1. InB3P4 in P-4m2, tetragonal: DFT-PBEsol elastic Debye temperature 621.5 K
2. hcp Ru in P63/mmc, at 9 GPa: DFT-PBEsol elastic Debye temperature 596.5 K; vs expt.: Ru (P63/mmc) at ambient pressure: Debye temperature 600 K (0 K)
3. SiGe in P-6m2, hexagonal, +3.6% equibiaxial strain in (0001): DFT-PBEsol elastic Debye temperature 426.7 K
4. AlBN2 in R3m: DFT-PBEsol elastic Debye temperature 1079 K
5. HfNbC in R3m: DFT-PBEsol elastic Debye temperature 299.6 K
6. HfNbC2 (hafnium niobium carbide) in P4/mmm, tetragonal: DFT-PBE elastic Debye temperature 628.9 K
7. hcp Lu, external pressure of 0.5 GPa: DFT-PBEsol elastic Debye temperature 202.1 K; vs expt.: Lu (P63/mmc) at ambient pressure: Debye temperature 166 K (298 K)
8. Na2BrF in P4/mmm, tetragonal: DFT-PBEsol elastic Debye temperature 280.4 K
9. intermetallic TaWVRu in F-43m, cubic: DFT-PBEsol elastic Debye temperature 373.1 K
10. ε-TiH2: DFT-PBE elastic Debye temperature 421.0 K
11. TaSiC2 in R-3m: DFT-PBEsol elastic Debye temperature 661.9 K
12. TaWMo2 in Fm-3m: DFT-r2SCAN elastic Debye temperature 381.2 K